W on Hf's site next to a vacancy of Hf in monoclinic HfO2 (space group P21/c) was studied in hybrid DFT (HSE06) (remark: the host may rearrange around W_Hf–v_Hf(0); W_Hf–v_Hf can rearrange into a lower defect), where its metastable E(0/1−) - E_VBM equals 1.38 eV and its metastable E_CBM - E(0/1−) equals 4.31 eV.